Calculated properties

r2SCAN predicts that cleavage along the (310) plane of C (#227) (one atomic layer split between the two cleavage faces) (remark: this cut was chosen for its relaxed work, and a flat one may break fewer bonds) has a traction (at a rigid opening of 1.05 Å) of 74.9 GPa, a traction (at a rigid opening of 1.4 Å) of 38.8 GPa, a traction (at a rigid opening of 1.9 Å) of -1.02 GPa, a traction (at a rigid opening of 2.6 Å) of 0.79 GPa and a traction (at a rigid opening of 3.6 Å) of 0.49 GPa.